the reaction W(C2H4)Cl5* → WCl5* + C2H4* on W(110) by harmonic transition-state theory on RPBE//rev-vdW-DF2 (remark: the path may rise further; only an estimate, as no saddle converged) => log10 of the forward rate constant in s⁻¹ at 200 °C 11.4, log10 of the forward rate constant in s⁻¹ at 300 °C 11.5, log10 of the forward rate constant in s⁻¹ at 400 °C 11.6, log10 of the reverse reaction rate per site in s⁻¹ at unit coverages and 300 °C -13.1
gallium nitride GaN, substitutional Be impurity at the Ga site paired with a Ga-site vacancy, total spin moment of 2 μB in the -2 charge state and 1 μB in the -3 charge state by r2SCAN (remark: the pair isn't bound at some charges; such values missed their lab check) => emission bandwidth at 0 K for hole capture by a center of charge -3 0.30 eV
pristine (0001) facet of Re, ordered monolayer of the thiol C18H38S (R-SH → RS* + ½ H2, R = octadecyl), 2-molecule cell, 4.36 molecules/nm² by optB88-vdW on rev-vdW-DF2 geometries (remark: not checked against measurements) => monolayer formation energy per molecule from the uncoated substrate and the vapor (negative values favorable) -4.05 eV
a-In-Ga-O (cation ratio In:Ga = 1:2), In atom (with a share of the trapped electrons; neighbours O at 2.09, 2.13, 2.15, 2.59 and 2.64 Å; nearest metal Ga at 2.57 Å; 3.07 Å from the defect) at an O vacancy holding one H (charge -1; as H on metal; the missing O was bonded to 1 In and 3 Ga; nearest metals Ga at 1.4 Å, Ga at 2.0 Å, Ga at 2.3 Å, In at 3.1 Å and Ga at 3.3 Å) by r2SCAN (remark: such values missed their lab check, which had only other elements; a learned potential made the glass; metals trap two of the electrons, and in HSE06 such forms are almost never as stable as charge +1) => quadrupole coupling constant C_Q of ¹¹⁵In 380 MHz, quadrupole asymmetry parameter η 0.54